Calculated properties

Within HISS, bromine at the chlorine position (Br_Cl) in ZrICl (No. 12) (x_Br = 8.33%) is found to have a theoretical largest gap near EF of 1.196 eV and a theoretical HOMO-LUMO gap of 1.196 eV. an ordered Hf₀.₂Zr₀.₈Zn(110) slab (No. 123) (slab thickness = 9.3 Å) was studied in SOGGA (remark: doubtful: it includes the strain energy of another functional's geometry), where its surface energy per unit area equals 2.03 J/m². Within LDA, the Ti-Zn-Ga compound Ti₄ZnGa₁₁ (No. 99) is found to have an electronic DOS in a window of about ±0.4 eV centered on the Fermi energy of 0.299 states/eV per atom. Within r2SCAN+rVV10, TiSn₂PtSe₈ (titanium tin platinum selenide) (No. 10) is found to have an electronic DOS in a window of about ±0.4 eV centered on the Fermi energy of 0.243 states/eV per atom. Within r²SCAN, the (100) surface of V2WCr3 (Cmmm) (4.1 Å film) is found to have an electron work function of 4.72 eV. A neutral oxygen-site vacancy (V_O) (site 2 of 2) in PtNi₃O₆ (platinum nickel oxide) (No. 146) (40-atom simulation cell, with respect to the elemental phases) was studied in PBEsol, where its ΔEf equals 2.42 eV. SrInGaO₄ (strontium indium gallium oxide) (No. 74) was studied in HSE06, where its volume per atom equals 13.7 Å³ per atom. Within PBEsol, hafnium at the vanadium position (Hf_V) in Cs₂KVCl₆ (cesium potassium vanadium chloride) (No. 225) (on 1 of 4 sublattice sites) is found to have an avg. dopant–NN distance (6 neighbors) of 2.433 Å and an atomic volume change ΔΩ/Ω0 of 2.378 %. ZrMoHfTaC₂N₂ (No. 12) was studied in PBEsol, where its volume per atom equals 11.2 Å³ per atom. A neutral sulfur-site vacancy (V_S) (site 2 of 3) in TiMn₂S₆ (titanium manganese sulfide) (No. 164) (supercell of 36 atoms) was studied in HSE06, where its total spin moment per cell equals 26 μB and its largest atomic spin magnetic moment equals 3.643 μB. Boron at the germanium position (B_Ge) in chalcopyrite-type zinc germanium diphosphide (on 1 of 8 sublattice sites) was studied in HSE06 (remark: doubtful: it includes the strain energy of another functional's geometry), where its substitutional energy equals 1.32 eV. Within rVV10, antimony at the sulfur position (Sb_S) (site 2 of 5) in Hf₂Sn₂S₅Se₃ (No. 6) (on 1 of 10 sublattice sites) (remark: doubtful) is found to have a total spin moment per cell of 0.311 μB and a largest atomic spin magnetic moment of 0.094 μB.